Computed values

InGaZnO4 in the amorphous state, H atom (neighbours In at 1.78 Å (which has 4 O), In at 2.03 Å (5 O); nearest O at 2.47 and 2.73 Å) at an O vacancy holding one H (charge +1; as H on metal; the missing O was bonded to 3 In; nearest metals In at 2.0 Å, In at 2.1 Å, In at 2.3 Å, Zn at 3.1 Å and In at 3.1 Å) by r²SCAN (remark: such values missed their lab check, which had only other elements; a learned potential made the glass) → ²H quadrupole coupling constant C_Q 0.063 MHz, η (EFG) 0.23
amorphous indium gallium zinc oxide with an atomic ratio of In:Ga:Zn = 1:1:2, H atom (neighbours In at 1.73 Å (which has 4 O), Zn at 2.00 Å (4 O); nearest O at 2.34 and 2.64 Å) at an O vacancy holding two H (charge 0; as two H on metals; the missing O was bonded to 3 In and 1 Zn; nearest metals In at 2.1 Å, Zn at 2.3 Å, In at 2.5 Å, In at 2.6 Å and Zn at 3.4 Å) by r²SCAN (remark: such values missed their lab check, which had only other elements; a learned potential made the glass; includes a lasting rearrangement of the glass) → ²H quadrupole coupling constant C_Q 0.056 MHz, η (EFG) 0.27
amorphous indium gallium zinc oxide with an atomic ratio of In:Ga:Zn = 2:1:2, H atom (of a hydroxyl; nearest O at 0.983 and 1.97 Å; its O has Ga at 2.00 Å (which has 5 O), In at 2.22 Å (6 O), In at 2.26 Å (5 O)) at interstitial H (charge -1; as a hydroxyl; nearest metals Ga at 2.3 Å, In at 2.4 Å, Zn at 2.7 Å, In at 2.7 Å and Zn at 2.8 Å) by HSE06 on r2SCAN geometries (remark: such values missed their lab check, which had only other elements; a learned potential made the glass; it may ionize in a larger cell; metals trap two of the electrons, and in HSE06 such forms are almost never as stable as charge +1) → ²H quadrupole coupling constant C_Q 0.245 MHz, η (EFG) 0.01